[harmonic transition-state theory on optB88-vdW//rev-vdW-DF2] AlH(CH₃)₂* dissociation to Al(CH₃)₂* and H* on the Al/Ir-terminated IrAl(110) surface at a preadsorbed Al coverage of 3.9 nm⁻², surface cell area 1.02 nm² (remark: the same calculation in rev-vdW-DF2 missed its lab check on clean surfaces' barriers; it may split as it lands; no saddle was found on the path): log10 of the forward rate constant in s⁻¹ (200 °C) = 11.1, log10 of the forward rate constant in s⁻¹ (300 °C) = 11.7, log10 of the forward rate constant in s⁻¹ (400 °C) = 12.2
[r2SCAN + Landauer transport] S-decorated Σ9 (114)[1-10] symmetric tilt grain boundary in fcc Ir, interstitial occupancy, solute areal density of 3.19×10¹⁴ cm⁻² (remark: this method missed its lab check on pure metals' clean boundaries; a lower structure may exist; the solute changed the boundary's structure; may not be converged): specific resistance added to the clean boundary's = 0.138 fΩ m², specific resistance = 0.688 fΩ m², mean electron reflection probability = 58.5 %, Landauer conductance per area = 0.8504 ×10¹⁵ S/m²
[PBEsol ΔSCF on r2SCAN+rVV10 geometries] bare, unpassivated (0001) surface of the α polymorph of Al₂O₃, surface Al atom (bonded to 3 O, and to F of the adsorbate; 0.3 Å above the adsorbate-free surface's top heavy atom; one of 3 alike) beside intact adsorbed TaF5, areal coverage of 0.73 per square nanometer (remark: its lab check passed, but had no case like this; its calibration, in a metal, may not carry over): core-level Al 2p3/2 binding energy (from the vacuum level of the adsorbate-free surface, calibrated to one measured line) = 79.14 eV
[r2SCAN+rVV10] unsupported 6-cation-layer ZrO₂ (100) slab cleaved from the centrosymmetric orthorhombic Pbcn phase, planes indexed using lattice constants 5.0, 5.6, 5.2 Å, surface oxygen replaced by NH, 1 on each face of the 29 Å² cell (remark: not checked against measurements; the Pbcn crystal isn't quite a minimum; it may have no barrier to the lower form; only metastable): change from the bulk in the spacing between cation layers 1 and 2 (counted from the surface, mean of both faces) = -10.4 %, change from the bulk in the spacing between cation layers 2 and 3 (counted from the surface, mean of both faces) = 3.1 %, change from the bulk in the spacing between cation layers 3 and 4 (counted from the surface, mean of both faces) = -4.2 %
[HSE06] O vacancy close to the Ge(001)/HfO₂ interface, 3.4 Å into the amorphous HfO2 from interface 1, the upper (001) face of Ge against HfO2, at a site bonded to 3 Hf, Fermi level at the VBM of Ge, against O2 molecules (remark: one site in one model; includes a wider rearrangement of the stack; the defect moves or rebonds away from this site; not checked against measurements): formation energy (charge 0) = 2.77 eV
[RPBE//rev-vdW-DF2] splitting of surface-bound HCOOH into surface-bound CHOH and O on the rhodium (211) surface already carrying 1.7 cyclopentadienyl ligands per square nanometer, surface cell area 1.78 nm² (remark: the barrier may be too high, as the path starts above the reactants' lowest state; the search may have missed a lower arrangement of the layer; any barrier to entering the layer is left out): energy of the transition state relative to the gas-phase reactant = 1.29 eV
[LAK with a full core hole on r2SCAN geometries] a-InGaZnO (In:Ga:Zn = 2:1:2), O atom (neighbours Ga at 1.85 Å (which has 4 O), Ga at 1.85 Å (4 O), In at 2.31 Å (5 O); 2.44 Å from the defect) at an O vacancy (charge 0; the missing O was bonded to 2 In and 2 Ga; nearest metals In at 1.9 Å, Ga at 2.1 Å, Ga at 2.2 Å, In at 2.4 Å and Zn at 2.9 Å), broadened by 1 eV, energy scale aligned to the experimental peak of ZnO (remark: such values missed their lab check; a learned potential made the glass; it may ionize in a larger cell): onset of the O K-edge absorption (where the cross-section reaches 0.25 Mb) = 531.58 eV, centroid of the O K-edge absorption (over 528 to 548 eV) = 538.62 eV, peak energy of the O K-edge absorption (1st of 3 peaks) = 533.1 eV, peak energy of the O K-edge absorption (2nd of 3 peaks) = 543.3 eV, peak energy of the O K-edge absorption (3rd of 3 peaks) = 546.1 eV
[r2SCAN+rVV10] clean CuO(111) slab, reaction CuCl2(PMe3)2* + 2 H* (on O) → Cu vacancy holding 2 H + CuCl2(PMe3)2(g) at a top Cu atom (originally bonded to 3 O), 1.39 nm² surface cell (remark: not checked against measurements; a state is an ion pair, not a neutral adsorbed molecule; a state may be metastable; an electron also moves, which the equation doesn't show; another spin state is close in energy; r2SCAN+rVV10 distorts this crystal's cell): desorption energy of the etch product = 2.52 eV
[ωB97M-V//ωB97X-D3(BJ)] gaseous TaF4(NiPr2), name: (diisopropylamido)tetrafluorotantalum: N 2p share of the orbital emptied by vertical ionization = 60 %, C 2p share of the orbital emptied by vertical ionization = 18 %, Ta 5d share of the orbital emptied by vertical ionization = 10 %, F 2p share of the orbital emptied by vertical ionization = 6 %, root-mean-square radius of the orbital emptied by vertical ionization = 1.7 Å
[RPBE//rev-vdW-DF2] reaction Al(N(CH₃)₂)2(EtCp)* → Al(N(CH₃)₂)(EtCp)* + N(CH₃)₂* on Al-terminated RuAl(100) (remark: an adsorbate's ring lies on the surface, and has nearly left its metal): activation barrier from the adsorbed reactant = 0.68 eV
[HSE06] rutile tin(IV) oxide, Pd(Sn), charge -1, spin 1/2, about C2h symmetry, nucleus: Sn with 6 O at 2.00 to 2.08 Å, 3.19 Å from the atom with the most spin, mean of 2 alike: net spin on the atom (in its Voronoi cell) = 0.002 electrons, net s spin on the atom (in its PAW sphere) = -0.002 electrons, net p spin on the atom (in its PAW sphere) = 0.002 electrons
[r2SCAN] TiAlN2 in I41/amd, Cr on Al's site, an ordered alloy: Bader charge of Cr = 1.47 e, magnetic moment of Cr = 2.06 μB, relaxation volume = 0.6 Å³, shortest Cr-N distance = 2.04 Å